DFT results

| crystal | space group | system | theory | result |
|---|---|---|---|---|
| AgInTeS | Cc | (11$\bar{1}$) facet, Ag-terminated, with S beneath and, on the other side, Te-terminated, with In, Te and In beneath | r2SCAN+rVV10 | average surface energy 0.45 J m-2; mean direction-averaged surface stress (tensile positive) 0.2 N/m |
| Chevrel-phase SrMo$_6$S$_8$ | - | (10$\bar{1}$1) facet, Sr-terminated, with S beneath and, on the other side, S-terminated, with MoS beneath | r2SCAN | average surface energy 0.62 J m-2; mean direction-averaged surface stress (tensile positive) -0.3 N/m |
| TiO(SO$_4$) (titanyl sulfate) | C2/c | (021) facet, terminated by a half layer of O, with S, 2 O (out of O$_2$S), a half layer of O, O, Ti (out of TiO) and TiO$_2$ beneath and, on the other side, terminated by O (out of TiO), with a half layer of O, S (out of O$_2$S), 2 O, O, Ti, O, a half layer of O and S beneath | r2SCAN | average surface energy 0.69 J m-2; offset of occupied surface levels above the VB edge 1.31 eV; mean direction-averaged surface stress (tensile positive) 0.8 N/m |
| Ca5Zn2In | I4/mcm | (101) surface, ending in Ca over Ca and Zn and, on the other side, ending in Ca over Zn | r2SCAN | average surface energy 0.73 J m-2; mean direction-averaged surface stress (tensile positive) 0.5 N/m |
| LaNiSi | I4$_1$md | (001) facet, La-terminated, with Si beneath and, on the other side, Ni-terminated, with Si beneath | r2SCAN | average surface energy 1.43 J m-2; mean direction-averaged surface stress (tensile positive) 0.2 N/m |
| Ba$_3$Sc$_2$Ge$_4$O$_{14}$ | C2 | (11$\bar{1}$) facet, terminated by O (out of BaO), with BaGeO beneath and, on the other side, O-terminated, with Ba (out of BaO) and O beneath | r2SCAN | average surface energy 0.91 J m-2; mean direction-averaged surface stress (tensile positive) 0.3 N/m |
| ScPtIn | P-62m | (10-10) surface, ending in ScPtIn over In and, on the other side, ending in In over Pt | r2SCAN | average surface energy 1.48 J m-2; mean direction-averaged surface stress (tensile positive) 1.3 N/m |
| Ba$_2$Cu$_2$CoO$_2$S$_2$ | I4/mmm | (101) facet, terminated by a half layer of Ba, with O beneath and, on the other side, terminated by a half layer of Ba, with Cu beneath | r2SCAN | average surface energy 0.77 J m-2; mean direction-averaged surface stress (tensile positive) 0.1 N/m |